Computed values

α-cristobalite SiO2(101) with 4.9 Q³ silanols/nm², C atom (in C2F4; bonded to 2 F and C, and to Si of the surface) of reacted C2F4 (turned into C2HF4O (with OH from the slab, on Si)), coverage 0.61 per nm²; HSE06 ΔSCF on r2SCAN+rVV10 geometries (remark: not checked against measurements; other products may be lower); core-level C 1s binding-energy shift (relative to C bonded to 2 F and C in gaseous C2F4): -1.49 eV
the reaction H2* → 2 H* on Ru(0001) precovered with 0.6 cymene per nm², 1.59 nm² cell, cymene: p-cymene; optB88-vdW//rev-vdW-DF2 (remark: the same calculation in rev-vdW-DF2 missed its lab check on clean surfaces' barriers); activation barrier from the adsorbed reactant: 0.03 eV; reverse activation barrier from the separately adsorbed products: 0.63 eV; energy of the transition state relative to the gas-phase reactant: -0.38 eV
SiF adlayer on Si-terminated TiSi2 (C54) (111), 1.36 nm² cell; RPBE//rev-vdW-DF2 (remark: not checked against measurements; at best metastable in rev-vdW-DF2); mean formation energy per adsorbate (5.9 per nm², against HF(g), SiH4(g) and H2(g)): -1.02 eV
wurtzite GaN alloyed with Ca and Ti at 4.17% and 4.17% of the cation sites, respectively, stress-free, one quasi-random Ga44Ca2Ti2N48 cell, uniform polarization reversal through the layered hexagonal structure; r2SCAN+rVV10 (remark: not checked against measurements); switching barrier: 421.4 meV per formula unit; energy of the reversed state relative to the start, with the dopants left in place: 2.7 meV per formula unit; spontaneous polarization (half the charge switched along c): 131.3 μC/cm²
polar o-HfO2 with 18.8% of the cations replaced by Cr and 4.69% of the O sites left vacant as compensation, stress-free, one quasi-random Hf26Cr6O61 cell, single domain, axis 1 the long one and 3 along the polarization as counted from fluorite; r2SCAN (remark: not checked against measurements); elastic constant C44: 82 GPa; elastic constant C55: 47 GPa; elastic constant C66: 86 GPa
gas-phase dissociation Ru(EtCp)Me(CO)2 → Ru(EtCp)(CO)2 + CH3; r2SCAN-D4//ωB97X-D3(BJ) (remark: not checked against measurements); bond dissociation energy at 0 K: 2.15 eV
monoclinic HfO2 (P21/c, no. 14), Hf monovacancy (V_Hf), charge -3, spin 1/2, about C1 symmetry, nucleus: Hf with 7 O at 2.06 to 2.22 Å, 3.17 Å from the atom with the most spin; DD-PBE0 on HSE06 geometries (remark: this charge is never the stable one); net spin on the atom (in its Voronoi cell): -0.003 electrons
perovskite CaTiO3 with 1 Y for Ti and 1 Nb for Ti in 8 formula units, lowest arrangement found, stress-free, space group P1, pseudocubic axes a ≤ b ≤ c; PBEsol on r2SCAN+rVV10 geometries (remark: this method missed its lab check); optical permittivity along a: 5.65; optical permittivity along b: 5.61; optical permittivity along c: 5.46
amorphous oxide with a metal composition of In:Ga:Zn = 3:1:2, O atom (bonded to 4 In; 3.05 Å from the defect) at interstitial H (charge -1; as H on metal; nearest metals In at 1.8 Å, In at 2.1 Å, Zn at 2.6 Å, Ga at 3.1 Å and In at 3.2 Å); r2SCAN (remark: such values missed their lab check; a learned potential made the glass; usually not the lowest form at this charge); quadrupole coupling C_Q of ¹⁷O: -1.78 MHz; field-gradient asymmetry η: 0.58
gaseous RhFCl2⁻, quartet, anion of: dichlorofluororhodium; ωB97X-D3(BJ) (remark: a ground state's spin is unsure); zero-point energy: 0.079 eV
the gas-phase dissociative electron attachment e⁻ + SnMe2(NH2)2 → SnMe(NH2)2⁻ + CH3; B2GP-PLYP-D3(BJ)//ωB97X-D3(BJ) (remark: not checked against measurements); thermochemical threshold energy at 0 K: 0.96 eV
gaseous MgCl(NEt2), name: chloro(diethylamido)magnesium; ωB97X-D3(BJ); zero-point energy: 3.798 eV
aqueous [MoO2(H2PO4)2(H2O)2], distorted octahedral, singlet, ligand bound by 2 phosphoryl O, protonated at phosphoryl O ×4; ligand, in any protonation state: phosphate; ωB97M-V/SMD//B3LYP-D4 with no outer waters; lowest Wiberg bond order from Mo to the ligand's phosphoryl O: 0.56; highest Wiberg bond order from Mo to the ligand's phosphoryl O: 0.58; lowest Wiberg bond order from Mo to oxo: 1.82; highest Wiberg bond order from Mo to oxo: 1.84; lowest Wiberg bond order from Mo to water: 0.15; highest Wiberg bond order from Mo to water: 0.22
RhOBr⁻(g) → RhBr⁻(g) + O(g); ωB97M-V//ωB97X-D3(BJ) (remark: not checked against measurements; unsure, as CCSD(T) disagrees); dissociation energy at 0 K: 4.96 eV
the reaction IrH(PF3)* → Ir(PF3)* + H* on Al/Ir-terminated IrAl(110); harmonic transition-state theory on r2SCAN+rVV10//rev-vdW-DF2 (remark: the same calculation in rev-vdW-DF2 missed its lab check on barriers); log10 of the forward rate constant in s⁻¹ (200 °C): 9.2; log10 of the forward rate constant in s⁻¹ (300 °C): 9.9; log10 of the forward rate constant in s⁻¹ (400 °C): 10.5; log10 of the backward rate constant in s⁻¹ (300 °C, per site at unit coverages): 11.2
gas-phase dissociative electron attachment e⁻ + SiH2(NHtBu)2 → SiH2(NHtBu) + NHtBu⁻; B2GP-PLYP-D3(BJ)//ωB97X-D3(BJ) (remark: not checked against measurements); thermochemical threshold energy at 0 K: 3.54 eV